Computed values

compound  system  method  result
gaseous PdCp(OH)  name: (cyclopentadienyl)(hydroxo)palladium  ωB97M-V//ωB97X-D3(BJ)  Pd-centred 4d character of the orbital holding the additional electron in the structurally relaxed anion 53 %; C-centred 2p character of the orbital holding the additional electron in the structurally relaxed anion 25 %; O-centred 2p character of the orbital holding the additional electron in the structurally relaxed anion 11 %; Pd-centred 5s character of the orbital holding the additional electron in the structurally relaxed anion 6 %; proportion of the additional electron's orbital in the relaxed negative ion not described by the free atoms' occupied shells 6 %; r_rms (added-electron orbital, anion at its optimized geometry) 1.8 Å
gaseous PdF2  name: palladium difluoride  ωB97M-V//ωB97X-D3(BJ)  Pd-centred 4d character of the orbital holding the additional electron in the structurally relaxed anion 72 %; F-centred 2p character of the orbital holding the additional electron in the structurally relaxed anion 26 %; r_rms (added-electron orbital, anion at its optimized geometry) 1.3 Å